Calculated properties

r²SCAN+D3(BJ) predicts that NbS2 (R-3m) (+2.4% biaxial strain in the (0001) plane, other dimensions held) has a computed bandgap energy of 0.00 eV. In the lab, unstrained NbS2 (phase not stated) shows a band gap of 0 eV (a metal, no gap).
r²SCAN+rVV10 gives SnBr2 (Pnma) (+3% uniaxial strain along [001]) an average electron effective mass of 0.85 mₑ.